| Compound | Symmetry | Case | Method | Remark | Result |
|---|---|---|---|---|---|
| RhSi | P213 | interstitial C | LAK + defect scattering theory | not checked against measurements; only the initial slope, as a whole at.% may add far less; may not be converged with the cell's size | dilute-limit defect resistivity per at.% 245 μΩ cm per at.% |
| TiSi | Pnma | Co on Ti's site | PBEsol + defect scattering theory | not checked against measurements; only the initial slope, as a whole at.% may add far less; it's magnetic in only some functionals | Δρ$_0$,avg/c in the dilute limit 188 μΩ cm per at.% |